HfO2 [Pca2_1, #29], strontium at the hafnium position paired with nitrogen at the oxygen position, charge 0, spin 1/2, on the O site with 3 Hf at a mean 2.10 Å, about C1 symmetry, nucleus: Hf with 7 O at 2.02 to 2.34 Å, 2.97 Å from the atom with the most spin by HSE06 (remark: the electron may be partly the host's own; the isotropic part lacks core polarization) → isotropic ¹⁷⁷Hf hyperfine coupling a 10.9 MHz, axial ¹⁷⁷Hf hyperfine coupling b (A∥ = a + 2b) 1.68 MHz
indium gallium oxide (amorphous, 1 In per 5 Ga), O atom (bonded to 2 In and 1 Ga; 2.77 Å from the defect) at an O vacancy holding one H (charge +1; as H on metal; the missing O was bonded to 3 Ga; nearest metals Ga at 2.0 Å, Ga at 2.1 Å, Ga at 2.2 Å, In at 3.5 Å and In at 3.7 Å) by HSE06 on r2SCAN geometries (remark: such values missed their lab check; a learned potential made the glass) → quadrupole coupling C_Q of ¹⁷O 5.55 MHz